Fe2MoAl (space group Fm-3m) by DFT-r2SCAN => volume 13.0 Å³/atom
Sr3AlAs3 (space group Cmce) by DFT-HSE06 => formation energy -1.19 eV/atom
PrMn2Si2 (space group I4/mmm) by DFT-r2SCAN => density 5.65 g/cm³, energy above competing phases -82 meV/atom, states at Fermi level 0.61 per eV per atom [measured: density 5.94 g/cm³ (ThCr2Si2 type, powder, 293 K, from lattice constants, neutron diffraction)]
CaSbS2Br (space group C2/m) by r2SCAN+rVV10 => magnetic moment 0.00 μB/atom
Li3RhAl4 (space group I4/mmm) by r2SCAN, harmonic => lowest optical phonon at Γ (negative if imaginary) by r2SCAN 134 cm⁻¹, highest phonon at Γ without the LO shift by r2SCAN 468 cm⁻¹, lowest phonon among the waves that double the cell (negative if imaginary) by r2SCAN 47 cm⁻¹, most imaginary phonon (negative, or 0 if there is none) by r2SCAN 0 cm⁻¹, top of the phonon spectrum by r2SCAN 485 cm⁻¹, mean phonon frequency by r2SCAN 293 cm⁻¹
Ag2B2Te3S (101) (space group C2) by DFT-r2SCAN (remark: perhaps lowered by a distortion) => surface energy 0.22 J/m2
Li3FeSi2O7 (10-1) (space group P2_1) by DFT-r2SCAN => ionization potential 6.68 eV
MnCrF5 (space group C2/c) by r2SCAN+U => lead of the best altermagnetic order over the best other -1.9 meV per magnetic atom